DFT results

According to DFT (r2SCAN), Va_Cu[0] in Ti4Cu3O12 (Im-3, No. 204) (38-atom cell, from the pure elements) has a formation energy of 3.43 eV.
According to PET-OMat-S (machine-learned potential), Ru_W[0] in W2RuB2 (P4/mbm, No. 127) (30-atom cell, from the pure elements) has a formation energy of 0.21 eV.